Crystal & Case & Theory & Remark & Result \\
\hline
an intermediate of the gas-phase ligand exchange TiBr4 + Al(CH3)3 → Ti(CH3)Br3 + Al(CH3)2Br & singlet, with both the old and the new bonds & r²SCAN-D4//ωB97X-D3(BJ) & not checked against measurements & relative enthalpy at 298 K (vs. separated reactants) -23.1 kJ/mol \\
amorphous HfO2 with 6.7 OH per nm² & reaction O-H* + HfI4 → O-HfI3* + HI at a full inhibitor layer of butanethiol (bound by BuSH + OH* → C4H9S* + H2O; 3.3 per nm²), less one molecule per cell,, 1.19 nm² cell & rev-vdW-DF2//r²SCAN+rVV10 & not checked against measurements; one patch of a glass that a learned potential made; the separated products may be too high & reaction energy from the separated reactants to the separated products -0.44 eV \\
wurtzite AlN alloyed with In and La at 12.5% and 12.5% of the cation sites, respectively & stress-free, Al$_{36}$In$_{6}$La$_{6}$N$_{48}$ SQS supercell, one configuration & r2SCAN & not checked against measurements & lattice parameter a 3.267 Å; lattice constant c 5.222 Å \\
a free-standing (011) film of 6 cation layers cut from polar orthorhombic (Pca21) Hf0.5Zr0.5O2 & polar axis c, Hf and Zr in alternate planes, with 3 H2O taken up on each face and 1 × (H⁺ taken off on the positive face and H⁺ added on the negative face) per 37 Å² cell & r²SCAN+rVV10 & not checked against measurements & polar displacement in the middle of the film as a fraction of the bulk value, along the bulk displacement direction 107 %; magnitude of the lateral cation–anion polar displacement at the film's mid-thickness 0.208 Å; polar displacement of cations relative to anions at the film center, toward the positive surface 0.227 Å \\